Computed values

At the r2SCAN ΔSCF on r2SCAN+rVV10 geometries level, a surface N atom (bonded to 2 H and Al, and to Ga of the adsorbate; accepting 2 H bonds from N, donating 2 H bonds to N; 0.1 Å above the adsorbate-free surface's top heavy atom) beside intact adsorbed GaMe3 on AlN(0001) with 0.75 ML NH2 and 0.25 ML NH3 together capping every top Al atom (coverage 1.00 per nm²) (remark: its lab check passed, but had no case like this; the slab has an unscreened polarization field) shows a final-state (screening) part of the N 1s shift (relative to the substrate's own line) of 0.53 eV.